{"formula": "monoclinic PdZrMoSe₆ (palladium zirconium molybdenum selenide)", "sg": "Cm", "case": "neutral interstitial B, 27 atoms per supercell", "xc": "rVV10", "mean density of states in a window of roughly ±0.4 eV centred on EF [states/eV per atom]": 0.333}
{"formula": "Sc2ZrCo3", "sg": "P4/mmm", "case": "Ta substituting for Sc, 1 in 8", "xc": "r2SCAN+rVV10", "mean density of states in a window of roughly ±0.4 eV centred on EF [states/eV per atom]": 0.412, "spin polarization around the Fermi energy [%]": 48.71, "maximum local spin moment [μB]": 1.267}
{"formula": "HfZrV4", "sg": "F-43m", "xc": "vdW-DF3-opt2", "mean density of states in a window of roughly ±0.4 eV centred on EF [states/eV per atom]": 1.816}
{"formula": "fluorite-type PtIn₂", "case": "substitutional Sn impurity at the Pt site, 1 of 8 replaced", "xc": "PBEsol+SOC", "mean density of states in a window of roughly ±0.4 eV centred on EF [states/eV per atom]": 0.382}
{"formula": "tetragonal Pd₅SnSe (palladium tin selenide)", "sg": "P4/mmm", "case": "substitutional Pb impurity at the Sn site, 1 of 4 replaced", "xc": "BEEF-vdW", "mean density of states in a window of roughly ±0.4 eV centred on EF [states/eV per atom]": 0.567}
{"formula": "monoclinic Ti₃MoS₄Se₂Te₂", "sg": "Cm", "xc": "rVV10", "mean density of states in a window of roughly ±0.4 eV centred on EF [states/eV per atom]": 0.592, "spin polarization around the Fermi energy [%]": -0.08, "maximum local spin moment [μB]": 0.692, "formation energy referenced to the Pm phases of Mo₂S₂SeTe and Ti₂S₂SeTe [meV per atom]": 34.02}
{"formula": "SrMgAgAl2", "sg": "Imm2", "case": "neutral Sr vacancy, 25-atom cell", "xc": "mBEEF", "mean density of states in a window of roughly ±0.4 eV centred on EF [states/eV per atom]": 0.470}
{"formula": "tetragonal La₂Au₄GaGe₃ (lanthanum gold gallium germanide)", "sg": "P-4m2", "case": "substitutional Tl impurity at the Ga site, 1 of 4 replaced", "xc": "PBEsol", "mean density of states in a window of roughly ±0.4 eV centred on EF [states/eV per atom]": 0.372}